HSE12 run on ordered Cd0.75Hg0.25Te (R3m), at 0.5 gigapascals finished: volume = 35 Å³ per atom
PET-MAD-S 1.6 (machine-learned potential) run on HfTi3C2N2 (Pmmm) finished: formation energy from the elements = -1.5 eV atom⁻¹
PBEsol run on MgPb2SnTe4 (P2/m) finished: volume = 31 Å³ per atom
rVV10 run on SnGe3S3Te (Pm) finished: formation energy from the elements = -0.3 eV atom⁻¹
r2SCAN run on ScRh2Ni (P4/mmm) finished: electronic density of states near the Fermi level (within about 0.2 eV) = 1.001 states/eV per atom, ⟨v_F⟩ = 3.575 10⁵ m/s, orientationally averaged unscreened plasma frequency = 5.532 eV, basal-plane Drude plasma energy ħω_p = 5.514 eV, ħω_p,c = 5.568 eV, product of resistivity and electron mean free path, averaged over directions = 7.036 10⁻¹⁶ Ω m²
PBEsol run on TiZn2 (P-62m) finished: computed band gap = 0.0 eV
r²SCAN+rVV10 run on AsSb3Se3Te3 (Pm) finished: lowest zone-centre optic mode frequency (negative when imaginary) = 34.73 cm^-1
r²SCAN+rVV10 run on FePSe (Pmn21) finished: volume = 15 Å³ per atom
PBEsol run on LuCuSe2 (C2/m) finished: bulk modulus = 59 GPa
MS1 run on ZrMo2Se8 (P-3m1) finished: average electron effective mass = 0.70 m₀
r2SCAN run on Cs2LiMoF6 (Fm-3m) finished: computed band gap = 3.0 eV
PBEsol run on Ti2HgI4 (C2/m) finished: volume = 33 Å³ per atom